With r²SCAN, we obtain for monoclinic AlBaGaO4 (space group C2, monoclinic) a mean atomic volume of 15.4 A^3/atom.
Calculations on L13 CuPt3 with MS2 yield a mean atomic volume of 14.1 A^3/atom.
With HSEsol, we obtain for monoclinic CaNbO4 (space group P2_1/c, monoclinic) a mean atomic volume of 11.9 A^3/atom.
Calculations on orthorhombic AgCdSr2 (space group Amm2, orthorhombic) with r2SCAN+rVV10 yield a mean atomic volume of 33.0 A^3/atom.